Simulation summary

crystal	symmetry	case	theory	remark	surface energy [J/m²]
B2 TiZn	Pm-3m	(110) surface plane, thickness t = 13.2 Å	PBE	doubtful: it includes the strain energy of another functional's geometry	1.83
MoNi<sub>3</sub>	Pmmn	(100) surface plane, thickness t = 4.1 Å	PBE	doubtful: it includes the strain energy of another functional's geometry	2.16
potassium tetrafluoroaluminate	I-4m2	(100) surface plane, thickness t = 7.3 Å	SevenNet-l3i5+D3(BJ) (machine-learned potential)	-	0.27
Ni<sub>2</sub>CuSn	Ama2	(100) surface plane, thickness t = 8.5 Å	MACE-MPA-0 (machine-learned potential)	-	1.19